Crystal; Space group; Case; Functional; Result
ordered In0.5Ga1.5NAs; No. 160; (11-20) face, 5.4 Å thick film; PET-MAD-S 1.6 (machine-learned potential); surface energy 0.33 J/m2
ordered PtCoSi0.5Ge0.5; No. 99; Ga at the Si position, 1 in every 4 substituted; DFT (r2SCAN); "density of states within about 0.4 eV of the Fermi level 0.511 states/eV per atom; spin polarisation near the Fermi level -58.82 %; net spin moment of the cell 7.849 μB; largest spin moment on one atom 1.493 μB"
ordered Hf1.5Zr0.5TiNi; No. 107; -; DFT (r2SCAN); "density 9.854 g/cm³; mean distance to the nearest neighbour 2.792 Å; lattice constant a 4.428 Å; lattice constant c 14.44 Å; mean distance from Hf to its 13 nearest neighbours 2.968 Å; mean distance from Zr to its 13 nearest neighbours 2.986 Å"
CsRbSbTl; No. 44; (1 0 0) face, 6.9 Å thick film; DFT (r2SCAN); surface energy 0.29 J/m2